Computed values

We ran rVV10 on orthorhombic Mo₃VTe₈ (space group Imm2, orthorhombic) and found that its D(E) averaged from about 0.4 eV below to about 0.4 eV above EF is 0.396 states/eV per atom, its spin polarization ratio near the Fermi energy is -11.83 % and its max. atomic spin moment ms is 0.697 Bohr magnetons.
When orthorhombic TaRh₂(001) (space group Cmcm, orthorhombic) (d_slab = 7.8 Å) is calculated with LDA (remark: doubtful: it includes the strain energy of another functional's geometry), the surface energy is 3.14 J/m².
We ran PBEsol+D3(BJ) on a neutral Se vacancy defect in monoclinic CsLiHgSe₂ (space group C2/m, monoclinic) (relative to the pure elements, supercell of 30 atoms) (remark: doubtful: it includes the strain energy of another functional's geometry) and found that its ΔEf is 1.66 eV.
When tetragonal Ni₁₂AgSn₃ (space group P4/mmm, tetragonal) is calculated with rev-vdW-DF2 (remark: doubtful: it includes the strain energy of another functional's geometry), the enthalpy of formation is -0.08 eV/atom.
We ran r2SCAN on In substituting for Ge in Sc2CoAl4Ge2 (space group I4/mmm) (1 in 8) and found that its substitution energy E_sub is 0.98 eV.
We ran PBEsol on Y3RuAl3Sn2 (space group P-62m) and found that its D(E) averaged from about 0.2 eV below to about 0.2 eV above EF is 0.399 states/eV per atom, its Hill shear modulus is 57.06 GPa, its isotropic Young's modulus in the Voigt–Reuss–Hill (VRH) scheme is 140.3 GPa, its C11 is 137.6 GPa, its C12 is 47.83 GPa and its C13 is 62.07 GPa.
We ran r2SCAN on the (100) surface of YRuSb2 (space group P4/nmm) (13.0 Å film) and found that its average nearest-neighbor distance is 2.769 Å, its slab thickness between the outermost nuclei is 11.66 Å and its smallest interatomic separation is 2.531 Å.
We ran HSE06 on the (100) surface of V7Sn (space group I4/mmm) (4.3 Å film) and found that its calculated electronic band gap is 0.00 eV.
When triclinic CuC₄NH₃I (space group P1̄, triclinic) is calculated with LDA (remark: doubtful), the directionally averaged hole effective mass (harmonic mean) is 2.350 m_e.
When MgLa2Al (space group P4/mmm) is calculated with r2SCAN+D3(BJ)-ATM, the mean atomic volume is 29.1 A^3/atom.
We ran HSE06+BSE on fergusonite LuNbO4 (space group C2/c) (remark: doubtful) and found that its binding energy Eb of the lowest-energy direct exciton is 0.812 eV, its spectral position of the lowest-energy bright exciton is 4.888 eV and its n(589 nm) with excitonic effects is 2.265.
We ran r2SCAN+rVV10+SOC on Ta substituting for Cd in rock-salt cadmium(II) selenide (substituted fraction x = 1/27) and found that its substitution energy E_sub is 0.88 eV.
We ran HSE06 on tetragonal ZrTi₄Fe₅(110) (space group P4/mmm, tetragonal) (d_slab = 8.4 Å) and found that its calculated electronic band gap is 0.00 eV.
We ran r2SCAN+D4 on Cd substituting for Ag in orthorhombic K₂AgSb (space group Cmcm, orthorhombic) (substituted fraction x = 1/8) (remark: doubtful) and found that its substitution energy E_sub is 0.64 eV.
We ran mBEEF on rhombohedral Sc₄IrNi₂ (space group R3̄m, rhombohedral) (remark: doubtful: it includes the strain energy of another functional's geometry) and found that its enthalpy of formation is -0.60 eV/atom.
We ran TM on a neutral As vacancy defect (next to 4 As, 4 Nb and 1 Ti) in tetragonal TiNbSi₂As₂ (space group P4mm, tetragonal) (relative to the pure elements, supercell of 24 atoms) (remark: doubtful: it includes the strain energy of another functional's geometry) and found that its ΔEf is 3.43 eV.